DFT results

When BaCa$_{2}$Ag (space group P4/mmm) is calculated with PBEsol, the formation energy is -0.12 eV/atom. When ordered HfS$_{2}$Br$_{1.5}$Cl$_{0.5}$ (space group P1) is calculated with PET-MAD-S 1.6+D3(BJ) (machine-learned potential), the formation energy is -1.55 eV/atom. When Mg$_{2}$ScTi$_{3}$C$_{2}$Sn$_{2}$ (space group Fmmm) is calculated with r2SCAN, the formation energy is -0.51 eV/atom. We ran PET-OMat-S (machine-learned potential) on CaMgSi2P4 (space group I-4) and found that its formation energy is -0.51 eV/atom. We ran PBEsol on B$_{7}$NAs$_{6}$ (space group I-4m2) and found that its formation energy is 0.06 eV/atom. We ran r²SCAN+SOC on ScAu5Si (space group P4/mmm) and found that its formation energy is -0.34 eV/atom. When MgHgS2 (space group R-3m) is calculated with HSE06, the formation energy is -0.83 eV/atom. We ran LDA on BaCuP (space group I4$_{1}$md) (remark: doubtful: it includes the strain energy of another functional's geometry) and found that its formation energy is -0.74 eV/atom. When PdPtTe$_{2}$O$_{6}$ (space group P-1) is calculated with r²SCAN+rVV10, the formation energy is -0.81 eV/atom. We ran PBEsol on WNb2C2Si (space group P63/mmc) and found that its formation energy is -0.35 eV/atom. When Ca4RuIrRh2N4 (space group Fmmm) is calculated with r2SCAN, the formation energy is -0.68 eV/atom. When MgPb$_{2}$S$_{3}$ (space group Immm) is calculated with r2SCAN, the formation energy is -0.94 eV/atom.